Compound & Space group & System & Method & Result \\
\hline
AgC₂K & P4/mmm, No. 123 & biaxial ε∥ = -0.75%, (110) plane & r2SCAN+D3(BJ)-ATM & strain energy per atom 1.486 meV per atom; ⟨σ∥⟩ (tension positive) -1.381 GPa \\
AgMgSr₂ & Amm2, No. 38 & - & HSE06 & average volume per atom 36 Å³ per atom \\
Li₃SbSe₄ & P4̄3m, No. 215 & - & PET-OMat-S (machine-learned potential) & E_f -0.7 eV/atom \\
AgIn₃La₂ & P3m1, No. 156 & - & WC & E_f -0.5 eV/atom \\